First-principles data

compound, system, method, remark, "Ga 1s binding energy shift in the initial-state approximation, relative to the Ga mean in the pristine film [eV]", initial-state gallium 1s core-electron binding energy minus that of the same atom without the defect [eV]
InGaZnO4 quenched into the amorphous state at 3 K ps⁻¹, "Ga atom (with a share of the trapped electrons; neighbours O at 1.86, 1.89 and 1.92 Å; nearest metal Zn at 2.69 Å; 1.62 Å from the defect) at an O vacancy (charge 0; the missing O was bonded to 1 Ga and 3 Zn; nearest metals Ga at 1.6 Å, Zn at 1.8 Å, Zn at 1.8 Å, Zn at 3.1 Å and Ga at 3.4 Å)", r²SCAN, not checked against measurements; a learned potential made the glass; with the core hole its sign may differ, 0.03, 0.28